NaIn$_2$Cl$_3$ in C2/m
functional: PBEsol
calculated band gap: 1.5 eV

Mo$_4$ZnGeC$_2$ in P$\bar{6}$m2
functional: HSE06
calculated band gap: 0.0 eV